Calculations on a surface Zn atom (bonded to 3 O, and to O of the adsorbate; 1.3 Å below the adsorbate-free surface's top heavy atom) beside the adsorbed product of the step O-ZnEt* + OH → O-Zn(OH)* + Et (earlier: ZnEt2 binds at O-H and loses Et as C2H6) on hydroxylated wurtzite ZnO(0001), with 5.6 bridging OH per nm² (coverage 0.92 per nm²) with PBEsol ΔSCF on r2SCAN+rVV10 geometries (remark: its lab check passed, but had no case like this; the slab has an unscreened polarization field; the slab's own field lowers the top's lines by roughly 0.2 eV against the substrate's; its calibration, in a metal, may not carry over; the product may have lower forms) yield an EB(Zn 2p3/2) (adsorbate-free surface E_vac = 0, calibrated to one experimental line) of 1024.38 eV.